Simulation summary

the first transition state in the aqueous cleavage of the Sn-O bond of Sn(OH)-OSnOH (a cluster model of SnO) by HF, 3 further explicit waters, etchant at 1 mol/L, a path on which the metal first binds the new group; at this point: Sn-F forms; B3LYP-D4/C-PCM; Sn–O distance to the leaving group 2.186 Å; magnitude of the imaginary frequency ν‡ 78 1/cm; length of the forming Sn–F bond 2.828 Å; angle between the forming bond and the leaving-group bond 134 degrees